tetragonal Zr3Pt3Ge2C [I-4m2] was studied in rev-vdW-DF2, where its hole effective mass (harmonic mean over directions) equals 0.272 m_0. Within r²SCAN, tetragonal LaLuCu2O2Te2 [P4mm] is found to have a hole effective mass (harmonic mean over directions) of 0.425 m_0, a G_VRH of 13.53 GPa, an isotropic Young's modulus in the Voigt–Reuss–Hill (VRH) scheme of 38.40 GPa, a C11 of 159.9 GPa and a C12 of 43.73 GPa. cubic Rb2MgCdF6 [Fm-3m] was studied in r²SCAN+SOC (remark: doubtful), where its hole effective mass (harmonic mean over directions) equals 7.001 m_0. monoclinic YBS3 [C2/m] was studied in GGA-PBEsol, where its hole effective mass (harmonic mean over directions) equals 0.716 m_0, its G_VRH equals 39.15 GPa, its isotropic Young's modulus in the Voigt–Reuss–Hill (VRH) scheme equals 100.9 GPa, its νH equals 0.289 and its polycrystalline longitudinal sound velocity equals 5.960 km/s. monoclinic Cs2K2Cd4AsP3 [Cm] was studied in r²SCAN+D3(BJ)-ATM, where its hole effective mass (harmonic mean over directions) equals 0.125 m_0 and its mixing energy relative to CsKCd2P2 and CsKCd2As2 in the P-3m1 structure equals 2.084 meV/atom. Sr2AlBiO6 [I4/m] was studied in r²SCAN+D3(BJ) (remark: doubtful), where its hole effective mass (harmonic mean over directions) equals 1.282 m_0. monoclinic BaSr5SSe3Te2 [Cm] was studied in GGA-PBEsol, where its hole effective mass (harmonic mean over directions) equals 0.407 m_0, its G_VRH equals 25.62 GPa, its isotropic Young's modulus in the Voigt–Reuss–Hill (VRH) scheme equals 63.74 GPa, its ω_max(Γ) of the simulation cell equals 189.5 1/cm, its mixing energy relative to Ba6SSe3Te2 and Sr6SSe3Te2 in the C2/m structure equals 0.542 meV/atom and its νH equals 0.244. orthorhombic InAlBP3 [Pmn2_1] was studied in DFT-LDA, where its hole effective mass (harmonic mean over directions) equals 0.293 m_0. trigonal Cs3F2Cl [P-3m1] was studied in MS1 (remark: doubtful), where its hole effective mass (harmonic mean over directions) equals 4.518 m_0. Within r²SCAN, Ca2In2O5 [I-42m] is found to have a hole effective mass (harmonic mean over directions) of 1.706 m_0. LiVCoAl [F-43m] was studied in vdW-DF-cx (remark: doubtful: the gap is so narrow that the bands may be inverted), where its hole effective mass (harmonic mean over directions) equals 0.379 m_0. Within r²SCAN, Cd2Zn3Se3Te2 [R3m] is found to have a hole effective mass (harmonic mean over directions) of 0.288 m_0. Within r²SCAN+rVV10, PdO2 [P-3m1] is found to have a hole effective mass (harmonic mean over directions) of 3.156 m_0. AuVO3 [Cm] was studied in GGA-PBEsol (remark: doubtful), where its hole effective mass (harmonic mean over directions) equals 1.065 m_0. monoclinic NaLi2TaSSe3 [Cm] was studied in GGA-PBEsol (remark: doubtful), where its hole effective mass (harmonic mean over directions) equals 2.234 m_0. tetragonal Ga2GeTe [I-42d] was studied in r²SCAN-L, where its hole effective mass (harmonic mean over directions) equals 0.081 m_0. orthorhombic InBNAs [Amm2] was studied in AK13, where its hole effective mass (harmonic mean over directions) equals 0.299 m_0. Within r²SCAN, cubic Ca8N4Se [F-43m] (remark: doubtful) is found to have a hole effective mass (harmonic mean over directions) of 1.216 m_0. trigonal LaMnAsO6 [P312] was studied in r²SCAN, where its hole effective mass (harmonic mean over directions) equals 2.354 m_0 and its largest local magnetic moment (spin contribution) equals 2.617 μ_B. Within rev-vdW-DF2, tetragonal Na2AgAsSe4 [I-4] is found to have a hole effective mass (harmonic mean over directions) of 1.336 m_0. Within r²SCAN+D3(BJ)-ATM, monoclinic Sb4Se4Br3Cl [Cm] is found to have a hole effective mass (harmonic mean over directions) of 0.843 m_0 and a mixing energy relative to SbSeCl and SbSeBr in the P63mc structure of 0.784 meV/atom. Within r²SCAN, monoclinic Cd4Hg2Se2Te3S [C2] is found to have a hole effective mass (harmonic mean over directions) of 0.139 m_0, an ω_max(Γ) of the simulation cell of 251.2 1/cm and a mixing energy relative to Cd2HgSeTe2 and Cd2HgSeS2 in the Imm2 structure of 16.58 meV/atom. tetragonal InAsO4 (indium orthoarsenate) [I4_1/amd] was studied in r²SCAN, where its hole effective mass (harmonic mean over directions) equals 3.169 m_0. tetragonal RbScO2 [I-42d] was studied in SCAN, where its hole effective mass (harmonic mean over directions) equals 2.018 m_0. rhombohedral HfTiSnS6 [R3] was studied in rVV10 (remark: doubtful: the gap is so narrow that the bands may be inverted), where its hole effective mass (harmonic mean over directions) equals 0.757 m_0. tetragonal CsSrAs [P4/nmm] was studied in r²SCAN, where its hole effective mass (harmonic mean over directions) equals 1.027 m_0. Within DFT-LDA, monoclinic Ga2AlInAs3Sb [Cm] (remark: doubtful: the gap is so narrow that the bands may be inverted) is found to have a hole effective mass (harmonic mean over directions) of 0.054 m_0. rhombohedral HfNF [R-3m] was studied in optB88-vdW, where its hole effective mass (harmonic mean over directions) equals 1.366 m_0. Within GGA-PBEsol, triclinic Ag2Hg4B2Se3S5 [P1] is found to have a hole effective mass (harmonic mean over directions) of 0.170 m_0, a G_VRH of 21.31 GPa, an isotropic Young's modulus in the Voigt–Reuss–Hill (VRH) scheme of 57.77 GPa, an ω_max(Γ) of the simulation cell of 653.6 1/cm, a mixing energy relative to AgHg2BS4 and AgHg2BSe4 in the Pmn21 structure of -5.191 meV/atom and a νH of 0.355. cubic MgZrIrAl [F-43m] was studied in r²SCAN+rVV10, where its hole effective mass (harmonic mean over directions) equals 0.601 m_0. Within r²SCAN+rVV10, trigonal Ti2Sn2PtS10 [P-3m1] is found to have a hole effective mass (harmonic mean over directions) of 1.314 m_0. Cd3Zn2SSe4 [R3m] was studied in GGA-PBEsol, where its hole effective mass (harmonic mean over directions) equals 0.223 m_0.